DFT results

HCl-modified H-Si(111) (originally one H on each top Si, 2.6 HCl/nm² added), recoil ejection of H from the surface, H atom 0.70 Å below the topmost atom, with 1 H-Si bond to the surface, 3.776 eV recoil along the outward surface normal, 1.15 nm² cell, 0 K, single trajectory by r²SCAN molecular dynamics => height of the H atom above its initial position at 2.12 fs 0.53 angstrom, height of the H atom above its initial position at 4.94 fs 1.05 angstrom, height of the H atom above its initial position at 9.27 fs 1.57 angstrom, height of the H atom above its initial position at 15.63 fs 2.08 angstrom
α-cristobalite SiO2(101) with 4.9 Si-CH3 per nm², recoil ejection of H from the surface, 5.198 eV H recoil perpendicular to and away from the surface, outermost site, 1 H–C surface bond, cell area 1.63 nm², 0 K, one run by r²SCAN molecular dynamics => height of the H atom above its initial position at 1.79 fs 0.53 angstrom, height of the H atom above its initial position at 4.1 fs 1.04 angstrom, height of the H atom above its initial position at 7.65 fs 1.50 angstrom, height of the H atom above its initial position at 16.76 fs 2.01 angstrom, height of the H atom above its initial position at 32.46 fs 2.53 angstrom
β-Si3N4(0001) with 6.0 Cl and 6.0 NH per nm², recoil ejection of H from the surface, kick along the outward normal to the H atom, which has 1 H-N bond to the surface and lies 1.01 Å below the highest atom, 1.50 nm² cell at 0 K, one trajectory after a recoil of 5.4 eV by r²SCAN molecular dynamics => height of the H atom above its initial position at 43.84 fs 3.58 angstrom